First-principles data

With r²SCAN, we obtain for Co$_{3}$La (R$\bar{3}$m) a magnetic moment of 0.00 μB/atom.
With PBE, we obtain for CuO$_{3}$P (R3) a magnetic moment of 0.00 μB/atom.
With r²SCAN, we obtain for BC$_{3}$N$_{3}$Sr$_{2}$ (P$\bar{1}$) a mass density of 3.17 g/cm³ and an E$_{coh}$ per atom of 5.67 eV/atom.
Calculations on KO$_{6}$TaW (Ima2) with r²SCAN yield a volume per atom of 15.7 Å3/atom.
Calculations on mitscherlichite (K$_{2}$CuCl$_{4}$·2H$_{2}$O) with r²SCAN+rVV10 yield an E$_{form}$ of -1.40 eV/atom. When it is measured, the formation enthalpy is -1707.1 kJ/mol for K2CuCl4(H2O)2.
Calculations on AlOsY (Pnma) (ISPIN = 1) with r²SCAN yield a rigidity modulus of 40 GPa and a tensile modulus of 108 GPa.
With r²SCAN, we obtain for RuCsOBr4 (P4_2/mmc) a volume per atom of 41.7 Å3/atom.
Calculations on LuRuB2 (Pnma) with r²SCAN yield a N_B,p(E$_{F}$) of 0.146 per eV per atom of any kind.
Calculations on Ni$_{2}$Sb$_{2}$Tb (I4/mmm) with r²SCAN (remark: 4f moments left out) yield a magnetic moment of 0.00 μB/atom.
With r²SCAN+rVV10, we obtain for RbScF4 (P4/mmm) a magnetic moment of 0.00 μB/atom.
With r²SCAN+U, we obtain for CsFeO$_{8}$S$_{2}$ (P$\bar{3}$m1) a mass density of 3.22 g/cm³ and an energy relative to the most stable decomposition products of 28 meV atom⁻¹.
Calculations on MgHfF6 (Fm-3m) with r²SCAN yield a minimum direct band gap in r2SCAN (starting point of the model) of 8.41 eV.
Calculations on V2TcSi (P42/mmc) with r²SCAN yield an E$_{form}$ of -0.60 eV/atom.
Calculations on GeLiPt (P4/nmm) with r²SCAN yield a mass density of 8.73 g/cm³ and a density of states at the Fermi level of 0.423 per eV per atom.
With HSEsol, we obtain for AlCuS$_{4}$Sn (P222) a volume per atom of 21.0 Å3/atom.
With r²SCAN, we obtain for GdNiSi (P$\bar{6}$m2) an E$_{form}$ of -0.75 eV/atom.